{"formula": "CaPdP2O7", "sg": "Imma", "case": "electrons", "xc": "r2SCAN + spin-orbit coupling", "remark": "The undoped crystal's own electrons and holes change the coefficient by 10 μV/K or more up to 10¹⁹ per cm³ at 600 K and up to 10²⁰ at 900 K, and the second set's often at heavier doping and lower temperature too. Those values, of which some even have their sign reversed, hang on the gap, and on giving electrons and holes the same relaxation time. r2SCAN usually makes a gap too narrow. HSE06 gives these bands a gap of 2.38 eV", "Seebeck coefficient at 600 K and a carrier concentration of 1e+18 cm⁻³ [μV/K]": 147, "Seebeck coefficient at 600 K and a carrier concentration of 1e+19 cm⁻³ [μV/K]": -513, "Seebeck coefficient at 600 K and a carrier concentration of 1e+20 cm⁻³ [μV/K]": -343, "Seebeck coefficient at 600 K and a carrier concentration of 1e+21 cm⁻³ [μV/K]": -144}
{"formula": "CaMoO4", "sg": "I4_1/amd", "xc": "r2SCAN meta-GGA", "nearest-neighbour bond length d(Mo–O) [Å]": 1.77, "nearest-neighbour bond length d(Ca–O) [Å]": 2.36}
{"formula": "SrCd2As2", "sg": "P-3m1", "xc": "HSE06 + spin-orbit coupling", "Seebeck coefficient at zero doping and 600 K with 1/τ(E) ∝ DOS(E) [μV/K]": -698, "Seebeck coefficient at zero doping and 900 K with 1/τ(E) ∝ DOS(E) [μV/K]": -468}
{"formula": "normal spinel Mg2SnO4", "xc": "r2SCAN meta-GGA", "electronic contribution to the dielectric constant": 3.51, "ionic dielectric constant ε_ion": 5.69, "index of refraction": 1.87, "birefringence magnitude": 0.000, "below-gap reflectance": 0.092, "electronic polarizability α_e [Å³ per formula unit]": 8.56}